First-principles data

With PBEsol, we obtain for Sc2InSe in R3m (on the lattice of Sc2InS) a D(E) averaged from about 0.2 eV below to about 0.2 eV above EF of 0.597 states/eV per atom and a Fermi-surface average of vF of 3.648 10⁵ m/s.
With SevenNet-l3i5 (machine-learned potential), we obtain for Ti2CoCuAl4 in R-3m (-1% biaxial strain in the (11-20) plane) a strain energy Es of 1.457 meV atom⁻¹ and a half-trace of the in-plane stress tensor (compression negative) of -1.719 GPa.